Computed values

compound	system	theory	remark	theoretical tensile strength change compared with the solute-free boundary [%]
interstitial N at the Σ9 (114)[1-10] symmetric tilt grain boundary in bcc Mo	one N atom per 0.21 nm² of boundary, pulled along its normal at 0 K with the lateral lattice held, 36-site bicrystal 4.5 Å across at its narrowest with boundaries 14 Å apart	r2SCAN	not checked against measurements	15.6